Calculated properties

4H-SiC, P-for-C substitution neighboring a C interstitial (P(C)–C(i)), 4H polytype, charge -1, on the C site with 4 Si at 1.88 to 1.90 Å, atom: P with 4 Si at 2.12 to 2.16 Å, part of the defect by r2SCAN ΔSCF (remark: such values missed their lab check, which had only other elements) -> P 2p core-level shift with respect to P_Si in the +1 charge state -4.12 eV, initial-state term of ΔE_B(P 2p) (reference: P on the Si site, defect charge +1) -4.00 eV, final-state screening term in ΔE_B(P 2p) relative to P_Si(q = +1) -0.12 eV
α-Al2O3 in R-3c, P-for-Al substitution (P(Al)), charge -4, atom: P with 2 O at 1.81 to 2.05 Å and 2 Al at 2.23 to 2.27 Å, part of the defect by HSE06 ΔSCF on r2SCAN geometries (remark: such values missed their lab check, which had only other elements) -> P 2p core-level shift with respect to P_Al in the +2 charge state -11.00 eV
beta-Si3N4, P-for-Si substitution neighboring a N vacancy (P(Si)–V(N)), charge +2, on the N site with 3 Si at 1.73 to 1.74 Å, atom: P with 3 N at 1.68 to 1.72 Å, part of the defect by HSE06 ΔSCF on r2SCAN geometries (remark: such values missed their lab check, which had only other elements) -> P 2p core-level shift with respect to P_Si in the +1 charge state -1.01 eV